DFT results

According to Boltzmann equation in PET-MAD, on a structure that the potential relaxed and DFT didn't, with Ac's mass set to 144, Ac1 Al2 La1 O6 (#225) (temperature: 300, grain: 20, mass of: Ac, mass: 144.0) has a mean lattice thermal conductivity in grains of 20 nm at 300 K by the Boltzmann equation in a learned potential, with one element's mass changed of 5.89 W/(m K).